DFT results

compound & space group & method & result \\
\hline
Ba3In4Ge4 & Immm & DFT-r2SCAN & interband part of Im ε(ω) at a photon energy of 0.5 eV 41; interband part of Im ε(ω) at a photon energy of 0.75 eV 37; interband part of Im ε(ω) at a photon energy of 1 eV 32; interband part of Im ε(ω) at a photon energy of 1.25 eV 30; interband part of Im ε(ω) at a photon energy of 1.5 eV 31; interband part of Im ε(ω) at a photon energy of 2 eV 21 \\
monoclinic intermetallic La3CoZn & #12 & DFT-r2SCAN & interband part of Im ε(ω) at a photon energy of 0.5 eV 77; interband part of Im ε(ω) at a photon energy of 0.75 eV 60; interband part of Im ε(ω) at a photon energy of 1 eV 50; interband part of Im ε(ω) at a photon energy of 1.25 eV 38; interband part of Im ε(ω) at a photon energy of 1.5 eV 29; interband part of Im ε(ω) at a photon energy of 2 eV 23 \\
tetragonal intermetallic Sc3PtGa2 & #123 & DFT-r2SCAN & interband part of Im ε(ω) at a photon energy of 3 eV 13; interband part of Im ε(ω) at a photon energy of 5 eV 12 \\
hexagonal intermetallic Hf3Zr3RhBi2 & #189 & DFT-r2SCAN & interband part of Im ε(ω) at a photon energy of 0.5 eV 42; interband part of Im ε(ω) at a photon energy of 0.75 eV 32; interband part of Im ε(ω) at a photon energy of 1 eV 28; interband part of Im ε(ω) at a photon energy of 1.25 eV 29; interband part of Im ε(ω) at a photon energy of 1.5 eV 29; interband part of Im ε(ω) at a photon energy of 2 eV 21 \\
tetragonal samarium ruthenium silicide (SmRuSi) & #129 & DFT-r2SCAN & interband part of Im ε(ω) at a photon energy of 0.5 eV 56; interband part of Im ε(ω) at a photon energy of 0.75 eV 25; interband part of Im ε(ω) at a photon energy of 1 eV 17; interband part of Im ε(ω) at a photon energy of 1.25 eV 19; interband part of Im ε(ω) at a photon energy of 1.5 eV 14; interband part of Im ε(ω) at a photon energy of 2 eV 13 \\
orthorhombic copper antimonide (Cu5Sb) & #65 & DFT-r2SCAN & interband part of Im ε(ω) at a photon energy of 3 eV 12; interband part of Im ε(ω) at a photon energy of 5 eV 7.3 \\
tetragonal intermetallic NbCuAl & #107 & DFT-r2SCAN & interband part of Im ε(ω) at a photon energy of 0.5 eV 20; interband part of Im ε(ω) at a photon energy of 0.75 eV 29; interband part of Im ε(ω) at a photon energy of 1 eV 37; interband part of Im ε(ω) at a photon energy of 1.25 eV 35; interband part of Im ε(ω) at a photon energy of 1.5 eV 29; interband part of Im ε(ω) at a photon energy of 2 eV 19 \\
ScHf3N4 & Pm-3m & DFT-r2SCAN & interband part of Im ε(ω) at a photon energy of 0.5 eV 9.2; interband part of Im ε(ω) at a photon energy of 0.75 eV 5.9; interband part of Im ε(ω) at a photon energy of 1 eV 1.7; interband part of Im ε(ω) at a photon energy of 1.25 eV 0.77; interband part of Im ε(ω) at a photon energy of 1.5 eV 0.49; interband part of Im ε(ω) at a photon energy of 2 eV 0.32 \\
Er2Ni2In & Cmmm & DFT-r2SCAN & interband part of Im ε(ω) at a photon energy of 0.5 eV 68; interband part of Im ε(ω) at a photon energy of 0.75 eV 46; interband part of Im ε(ω) at a photon energy of 1 eV 28; interband part of Im ε(ω) at a photon energy of 1.25 eV 22; interband part of Im ε(ω) at a photon energy of 1.5 eV 23; interband part of Im ε(ω) at a photon energy of 2 eV 15 \\
cubic intermetallic HfFe4In & #216 & DFT-r2SCAN & interband part of Im ε(ω) at a photon energy of 0.5 eV 114; interband part of Im ε(ω) at a photon energy of 0.75 eV 79; interband part of Im ε(ω) at a photon energy of 1 eV 39; interband part of Im ε(ω) at a photon energy of 1.25 eV 25; interband part of Im ε(ω) at a photon energy of 1.5 eV 25; interband part of Im ε(ω) at a photon energy of 2 eV 25 \\
hexagonal intermetallic SrAuIn & #187 & DFT-r2SCAN & interband part of Im ε(ω) at a photon energy of 0.5 eV 47; interband part of Im ε(ω) at a photon energy of 0.75 eV 14; interband part of Im ε(ω) at a photon energy of 1 eV 15; interband part of Im ε(ω) at a photon energy of 1.25 eV 26; interband part of Im ε(ω) at a photon energy of 1.5 eV 20; interband part of Im ε(ω) at a photon energy of 2 eV 13 \\
orthorhombic tungsten rhodium boride (W2Rh3B5) & #44 & DFT-r2SCAN & interband part of Im ε(ω) at a photon energy of 3 eV 16; interband part of Im ε(ω) at a photon energy of 5 eV 10 \\
orthorhombic intermetallic Ca3Mg2Al9 & #71 & DFT-r2SCAN & interband part of Im ε(ω) at a photon energy of 0.5 eV 59; interband part of Im ε(ω) at a photon energy of 0.75 eV 41; interband part of Im ε(ω) at a photon energy of 1 eV 27; interband part of Im ε(ω) at a photon energy of 1.25 eV 29; interband part of Im ε(ω) at a photon energy of 1.5 eV 31; interband part of Im ε(ω) at a photon energy of 2 eV 32 \\
rhombohedral palladium indium selenide (Pd3In2Se2) & #166 & DFT-r2SCAN & interband part of Im ε(ω) at a photon energy of 0.5 eV 80; interband part of Im ε(ω) at a photon energy of 0.75 eV 35; interband part of Im ε(ω) at a photon energy of 1 eV 23; interband part of Im ε(ω) at a photon energy of 1.25 eV 15; interband part of Im ε(ω) at a photon energy of 1.5 eV 13; interband part of Im ε(ω) at a photon energy of 2 eV 12 \\
tetragonal uranium copper silicide (UCu2Si2) & #139 & DFT-r2SCAN & interband part of Im ε(ω) at a photon energy of 0.5 eV 55; interband part of Im ε(ω) at a photon energy of 0.75 eV 43; interband part of Im ε(ω) at a photon energy of 1 eV 38; interband part of Im ε(ω) at a photon energy of 1.25 eV 24; interband part of Im ε(ω) at a photon energy of 1.5 eV 18; interband part of Im ε(ω) at a photon energy of 2 eV 21 \\
Li2PdPtH6 & R-3 & DFT-r2SCAN & interband part of Im ε(ω) at a photon energy of 0.5 eV 5.6; interband part of Im ε(ω) at a photon energy of 0.75 eV 4.1; interband part of Im ε(ω) at a photon energy of 1 eV 41; interband part of Im ε(ω) at a photon energy of 1.25 eV 20; interband part of Im ε(ω) at a photon energy of 1.5 eV 11; interband part of Im ε(ω) at a photon energy of 2 eV 10 \\
orthorhombic Cu2GeTe2Se & #44 & r2SCAN+rVV10 & interband part of Im ε(ω) at a photon energy of 3 eV 7.9; interband part of Im ε(ω) at a photon energy of 5 eV 8.3 \\
orthorhombic intermetallic Sr2Au4Zn5 & #69 & DFT-r2SCAN & interband part of Im ε(ω) at a photon energy of 3 eV 7.2; interband part of Im ε(ω) at a photon energy of 5 eV 4.2 \\
rhombohedral calcium zirconium tantalum nitride (Ca3ZrTa3N8) & #166 & DFT-r2SCAN & interband part of Im ε(ω) at a photon energy of 3 eV 9.9; interband part of Im ε(ω) at a photon energy of 5 eV 3.4 \\
tetragonal barium gold germanide (BaAu4Ge3) & #123 & DFT-r2SCAN & interband part of Im ε(ω) at a photon energy of 3 eV 12; interband part of Im ε(ω) at a photon energy of 5 eV 6.0 \\
hexagonal niobium gold indium carbide (Nb4AuInC2) & #187 & DFT-r2SCAN & interband part of Im ε(ω) at a photon energy of 0.5 eV 30; interband part of Im ε(ω) at a photon energy of 0.75 eV 37; interband part of Im ε(ω) at a photon energy of 1 eV 58; interband part of Im ε(ω) at a photon energy of 1.25 eV 33; interband part of Im ε(ω) at a photon energy of 1.5 eV 31; interband part of Im ε(ω) at a photon energy of 2 eV 20 \\
Ag5InSn2 & I4/mmm & DFT-r2SCAN & interband part of Im ε(ω) at a photon energy of 0.5 eV 112; interband part of Im ε(ω) at a photon energy of 0.75 eV 45; interband part of Im ε(ω) at a photon energy of 1 eV 33; interband part of Im ε(ω) at a photon energy of 1.25 eV 36; interband part of Im ε(ω) at a photon energy of 1.5 eV 25; interband part of Im ε(ω) at a photon energy of 2 eV 15 \\
ScCmO4 & P4/mmm & DFT-r2SCAN & interband part of Im ε(ω) at a photon energy of 0.5 eV 13; interband part of Im ε(ω) at a photon energy of 0.75 eV 8.4; interband part of Im ε(ω) at a photon energy of 1 eV 6.2; interband part of Im ε(ω) at a photon energy of 1.25 eV 6.0; interband part of Im ε(ω) at a photon energy of 1.5 eV 5.1; interband part of Im ε(ω) at a photon energy of 2 eV 5.0 \\
Ba3Pb5 & Cmcm & DFT-r2SCAN & interband part of Im ε(ω) at a photon energy of 0.5 eV 37; interband part of Im ε(ω) at a photon energy of 0.75 eV 23; interband part of Im ε(ω) at a photon energy of 1 eV 22; interband part of Im ε(ω) at a photon energy of 1.25 eV 18; interband part of Im ε(ω) at a photon energy of 1.5 eV 23; interband part of Im ε(ω) at a photon energy of 2 eV 23 \\